Calculated properties

Task: estimate the r2SCAN with HSE06 band edges result for the point defect F_O in RbSmMo2O8 in Pbcn (Wyckoff position 8d at (0.24, 0.41, 0.68)).
Answer: zero-phonon line (ZPL) for hole capture at q = 0 3.83 eV, relaxation energy E_rel (hole capture, initial charge 0) 1.52 eV, average phonon energy ⟨ħω⟩ for hole trapping at a defect of charge 0 59 meV, classical barrier ΔEb for non-radiative hole capture in the 0 charge state 0.87 eV, peak photon energy emitted if hole capture by the 0 charge state is radiative 2.31 eV and photoluminescence linewidth at 300 K for recombination of a valence-band hole with the defect in charge state 0 0.78 eV

Task: estimate the r2SCAN with HSE06 band edges result for Mg on Al's site in CuAlCl4 in P-42c (remark: further charges may be stable).
Answer: ZPL energy for electron capture by the 0 charge state 3.05 eV, relaxation energy E_rel (electron capture, initial charge 0) 0.37 eV, mean phonon energy ħω for electron capture at q = 0 43 meV, lower-bound Huang-Rhys factor for capture of an electron by the defect with charge 0 8.6, configuration-coordinate crossing-point barrier for electron capture by the 0 charge state 4.85 eV and peak photon energy emitted if electron capture by the 0 charge state is radiative 2.68 eV

Task: estimate the r2SCAN+rVV10 with HSE06 band edges result for a vanadium-for-Ta substitution in AgCu2TaSe4 in P-42m.
Answer: zero-phonon line (ZPL) for hole capture at q = -1 1.72 eV, relaxation energy E_rel (hole capture, initial charge -1) 0.10 eV, average phonon energy ⟨ħω⟩ for hole trapping at a defect of charge -1 27 meV, Huang–Rhys factor (lower bound) for hole capture in the -1 charge state 3.6, classical barrier ΔEb for non-radiative hole capture in the -1 charge state 6.91 eV and peak photon energy emitted if hole capture by the -1 charge state is radiative 1.62 eV

Q: What does HSE06 give for the point defect Se_i in Cd4TeSe3 in P-43m?
A: The ZPL energy for electron capture by the +1 charge state is 1.21 eV, the relaxation energy E_rel (electron capture, initial charge +1) is 0.34 eV, the mean phonon energy ħω for electron capture at q = +1 is 23 meV, the lower-bound Huang-Rhys factor for capture of an electron by the defect with charge +1 is 14.8, the configuration-coordinate crossing-point barrier for electron capture by the +1 charge state is 0.57 eV and the peak photon energy emitted if electron capture by the +1 charge state is radiative is 0.87 eV.